DFT results

Crystal & Space group & Method & Remark & Energy of mixing from Mg2Si2P3Bi and Mg2Ge2P3Bi in the C2 structure [meV/atom] \\
\hline
Mg$_2$SiGeP$_3$Bi & P1 & DFT-HSE06 & doubtful: it includes the strain energy of another functional's geometry & -0.831 \\